Computed values

| crystal | space group | functional | result |
|---|---|---|---|
| La₃CaC | R3̄m | r2SCAN+rVV10 | volume 32 Å^3/atom |
| PdCs₂Se₄ | Pmna | r2SCAN+rVV10 | volumetric mass density 4.87 g/cm^3; cohesive energy 3.24 eV/atom |